When Rh solute atom at an Os lattice site near the I2 SF on (0001) of hexagonal osmium (Os) in P6_3/mmc is calculated with r2SCAN, the Bader charge of Rh (on the site nearest the fault plane) is -0.12 e, the distance from Rh to its nearest atom (on the site nearest the fault plane) is 2.687 Å, the Bader charge of Rh (far from the fault) is -0.12 e, the distance from Rh to its nearest atom (far from the fault) is 2.684 Å and the relaxation volume (far from the fault) is -0.3 Å³.
We ran r2SCAN on Rh diffusing by the vacancy mechanism in hexagonal tantalum(III) nitride (TaN) in P-6m2 (substitutional on the N site, paired with V_N) and found that its Bader charge of Rh (at the transition state) is -1.57 e, its magnetic moment of Rh (at the transition state) is 0 μB, its relaxation volume (at the transition state) is 18.0 Å³, its shortest Rh-N distance (at the transition state) is 2.23 Å and its shortest Rh-Ta distance (at the transition state) is 2.28 Å.
When a single interstitial Rh atom in a-AlN (charge state -1, ground-state site in each structural model, averaged over models) is calculated with r2SCAN (remark: a learned potential made the glass), the Bader charge of Rh is -1.19 e and the net spin moment is 0.0 μB.
When an extra Rh atom in amorphous SiO2 with one OH group to six Si (charge +1, mean over cells) is calculated with r2SCAN (remark: the glass is a bond-switching model), the Bader charge of Rh (at the transition state of migration) is 0.76 e, the net spin moment (at the transition state of migration) is 2 μB, the distance from Rh to its nearest atom (at the transition state of migration) is 2.24 Å and the strain energy of the glass (at the transition state of migration) is 0.57 eV.
When Rh diffusing by the vacancy mechanism in cubic gold dialuminide (AuAl2) in Fm-3m (substitutional on the Al site, paired with V_Al) is calculated with r2SCAN, the Bader charge of Rh (in the lowest state) is -1.32 e, the magnetic moment of Rh (in the lowest state) is 0 μB, the relaxation volume (in the lowest state) is -5.9 Å³, the shortest Rh-Al distance (in the lowest state) is 2.59 Å and the shortest Rh-Au distance (in the lowest state) is 2.98 Å.
When a single interstitial Rh atom in a-Zr2Al2O7 (charge state q = +1, arithmetic mean over cells) is calculated with r2SCAN (remark: a learned potential made the glass), the Bader charge of Rh (at the transition state of migration) is 0.46 e, the net spin moment (at the transition state of migration) is 0.0 μB, the distance from Rh to its nearest atom (at the transition state of migration) is 1.93 Å and the strain energy of the glass (at the transition state of migration) is 3.00 eV.